Task: estimate the r2SCAN meta-GGA result for Ba2TiSnO6 (Pmm2) (+1.6% [001] uniaxial strain, lateral dimensions fixed).
Answer: electron effective mass 0.39 m_e